- Na3TbHfO5 (P21/c): r²SCAN cell volume per atom 13 Å3/atom